{"formula": "monoclinic BaCaCuO3", "sg": "C2/m, monoclinic", "case": "(100) slab, d_slab = 6.2 Å", "xc": "hybrid DFT (HSE06)", "average DOS within approximately ±0.2 eV of the Fermi level [states/eV per atom]": 0.085}
{"formula": "tetragonal NbZnGa", "sg": "P4/nmm, tetragonal", "xc": "hybrid DFT (HSE06)", "average DOS within approximately ±0.2 eV of the Fermi level [states/eV per atom]": 0.172}
{"formula": "tetragonal Rh2In2Sn", "sg": "P4/mbm, tetragonal", "case": "(100) slab, d_slab = 3.5 Å", "xc": "HISS+SOC", "average DOS within approximately ±0.2 eV of the Fermi level [states/eV per atom]": 0.464}
{"formula": "rhombohedral V2GaC", "sg": "R-3m, rhombohedral", "case": "(11-20) slab, d_slab = 7.3 Å", "xc": "DFT (PBEsol)", "average DOS within approximately ±0.2 eV of the Fermi level [states/eV per atom]": 0.772}
{"formula": "Co2Ni3As2", "case": "(010)-oriented film, ≈11-Å-thick layer, indices in the ordered crystal's lattice basis", "xc": "DFT (r2SCAN)", "remark": "doubtful: the cell isn't fully relaxed", "average DOS within approximately ±0.2 eV of the Fermi level [states/eV per atom]": 0.605, "near-E_F spin polarization [%]": -27.34, "maximum atom-resolved spin moment [Bohr magnetons]": 1.773}
{"formula": "orthorhombic Sn2Si3C4Ge", "sg": "Imm2, orthorhombic", "case": "(010) slab, d_slab = 3.4 Å", "xc": "r²SCAN+SOC", "remark": "doubtful", "average DOS within approximately ±0.2 eV of the Fermi level [states/eV per atom]": 0.182}
{"formula": "Sc3GeS2", "case": "(001)-oriented film, ~11 Å slab cut parallel to {110} of the cubic parent structure, with Al occupying the outermost Sc sites", "xc": "DFT (LDA)", "average DOS within approximately ±0.2 eV of the Fermi level [states/eV per atom]": 0.426}
{"formula": "trigonal Pd2TeSe6", "sg": "P-31m, trigonal", "case": "(0001) slab, d_slab = 14.5 Å", "xc": "MVS", "average DOS within approximately ±0.2 eV of the Fermi level [states/eV per atom]": 0.431}
{"formula": "tetragonal VPt3Zn2", "sg": "P4/mmm, tetragonal", "xc": "DFT (r2SCAN)", "average DOS within approximately ±0.2 eV of the Fermi level [states/eV per atom]": 0.502}
{"formula": "tetragonal MgCe2Cu2", "sg": "P4/mbm, tetragonal", "xc": "DFT (PBEsol)", "average DOS within approximately ±0.2 eV of the Fermi level [states/eV per atom]": 2.282, "near-E_F spin polarization [%]": 22.72, "maximum atom-resolved spin moment [Bohr magnetons]": 0.264}
{"formula": "YNbSn", "sg": "P4/nmm", "xc": "r²SCAN+rVV10", "average DOS within approximately ±0.2 eV of the Fermi level [states/eV per atom]": 0.959}
{"formula": "TiTaZnC", "sg": "R3m", "case": "(11-20) surface, 4.6 Å film", "xc": "DFT (PBEsol)", "average DOS within approximately ±0.2 eV of the Fermi level [states/eV per atom]": 0.846}
{"formula": "tetragonal Hf2NbC3", "sg": "I4/mmm, tetragonal", "case": "(001) slab, d_slab = 6.8 Å", "xc": "DFT (PBEsol)", "average DOS within approximately ±0.2 eV of the Fermi level [states/eV per atom]": 0.284}
{"formula": "orthorhombic Ru3NiAl6", "sg": "Amm2, orthorhombic", "xc": "DFT (r2SCAN)", "average DOS within approximately ±0.2 eV of the Fermi level [states/eV per atom]": 0.345}
{"formula": "LiAg3Ru2O6", "sg": "C2/m", "case": "(010) surface, 13.3 Å film", "xc": "r²SCAN+rVV10", "average DOS within approximately ±0.2 eV of the Fermi level [states/eV per atom]": 0.286, "near-E_F spin polarization [%]": -56.80, "maximum atom-resolved spin moment [Bohr magnetons]": 1.250}
{"formula": "D0a TiCu3", "xc": "WC", "average DOS within approximately ±0.2 eV of the Fermi level [states/eV per atom]": 0.654}
{"formula": "rhombohedral Hf6NO", "sg": "R-3, rhombohedral", "case": "(11-20) slab, d_slab = 11.0 Å", "xc": "DFT (PBEsol)", "average DOS within approximately ±0.2 eV of the Fermi level [states/eV per atom]": 0.768}
{"formula": "TiIrO4", "case": "(110)-oriented film, film thickness ca. 9 Å, Miller indices {100} in the underlying tetragonal lattice, Se substitution at the outermost O positions", "xc": "rev-vdW-DF2", "average DOS within approximately ±0.2 eV of the Fermi level [states/eV per atom]": 0.490}
{"formula": "Co5PdNi6", "sg": "Cmmm", "case": "(010) surface, 5.2 Å film", "xc": "DFT (PBEsol)", "average DOS within approximately ±0.2 eV of the Fermi level [states/eV per atom]": 1.610, "near-E_F spin polarization [%]": -78.46, "maximum atom-resolved spin moment [Bohr magnetons]": 2.031}
{"formula": "Sr3Cu2Sn4", "sg": "C2/m", "case": "(001) surface, 9.1 Å film", "xc": "BEEF-vdW", "average DOS within approximately ±0.2 eV of the Fermi level [states/eV per atom]": 0.395}
{"formula": "MgIn3Sn2", "case": "(010) film, about 14 Å thick (on the ordered crystal's own axes), with Sb for the outermost Sn", "xc": "DFT (LDA)", "remark": "doubtful", "average DOS within approximately ±0.2 eV of the Fermi level [states/eV per atom]": 0.392}
{"formula": "tetragonal BaSr2Zn", "sg": "P4/mmm, tetragonal", "case": "(110) slab, d_slab = 8.4 Å", "xc": "SOGGA", "remark": "doubtful", "average DOS within approximately ±0.2 eV of the Fermi level [states/eV per atom]": 1.198}
{"formula": "tetragonal Sc4AgZn", "sg": "P4/mmm, tetragonal", "case": "(110) slab, d_slab = 9.2 Å", "xc": "r²SCAN+SOC", "average DOS within approximately ±0.2 eV of the Fermi level [states/eV per atom]": 1.221}
{"formula": "orthorhombic RhPd5", "sg": "Cmmm, orthorhombic", "case": "(010) slab, d_slab = 11.6 Å", "xc": "WC", "average DOS within approximately ±0.2 eV of the Fermi level [states/eV per atom]": 2.085}
{"formula": "hexagonal vanadium digermanide", "sg": "P6222, hexagonal", "case": "(11-20) slab, d_slab = 6.3 Å", "xc": "r²SCAN+D3(BJ)-ATM", "average DOS within approximately ±0.2 eV of the Fermi level [states/eV per atom]": 0.570}
{"formula": "dhcp iron(I) hydride", "sg": "P63/mmc, hexagonal", "case": "(11-20) slab, d_slab = 6.5 Å", "xc": "r²SCAN+rVV10", "average DOS within approximately ±0.2 eV of the Fermi level [states/eV per atom]": 0.325, "near-E_F spin polarization [%]": -51.59, "maximum atom-resolved spin moment [Bohr magnetons]": 2.720}
{"formula": "tetragonal AuCu8", "sg": "I4/mmm, tetragonal", "case": "(101) slab, d_slab = 9.9 Å", "xc": "PBEsol+D3(BJ)", "average DOS within approximately ±0.2 eV of the Fermi level [states/eV per atom]": 0.330}
{"formula": "Sr3MgIn", "sg": "Cmcm", "xc": "DFT (LDA)", "average DOS within approximately ±0.2 eV of the Fermi level [states/eV per atom]": 0.681}
{"formula": "tetragonal La4Sc", "sg": "I4/mmm, tetragonal", "case": "(101) slab, d_slab = 10.7 Å", "xc": "r²SCAN+SOC", "average DOS within approximately ±0.2 eV of the Fermi level [states/eV per atom]": 1.610}
{"formula": "orthorhombic Pd3Au4", "sg": "Immm, orthorhombic", "case": "(010) slab, d_slab = 9.8 Å", "xc": "r²SCAN+SOC", "average DOS within approximately ±0.2 eV of the Fermi level [states/eV per atom]": 0.573}
{"formula": "tetragonal Zr3Al2", "sg": "P42/mnm, tetragonal", "case": "(100) slab, d_slab = 7.6 Å", "xc": "hybrid DFT (HSE06)", "average DOS within approximately ±0.2 eV of the Fermi level [states/eV per atom]": 0.884}
{"formula": "CaLaS2", "case": "(110)-oriented film, ~12 Å slab cut parallel to {100} of the cubic parent structure, with Pb occupying the outermost Ca sites", "xc": "PBEsol+SOC", "average DOS within approximately ±0.2 eV of the Fermi level [states/eV per atom]": 0.468}